DFT results

Formula & Case & Functional & Remark & Charge state at the electrode's Fermi level [e] & Number of Bader electrons that the electrode gains from the defect & Bader charge of the Cl atom [e] \\
\hline
Cl-for-O substitution in a monoclinic HfO$_2$(010) stack with TiN(001) electrodes on both sides & 10.3 angstrom from the electrode's outer atomic plane at interface no. 1, inside monoclinic HfO$_2$, bonding partners 3 Hf, 9.4×10¹³ per square centimetre & LAK & one site in one model & 1 & 0.45 & -0.71 \\